Simulation summary

DFT-LDA predicts that a neutral Co vacancy in a sheet of CoCl3 (32-atom cell, Cl-rich) (remark: doubtful: it includes the strain energy of another functional's geometry) has an E_f of 1.44 eV.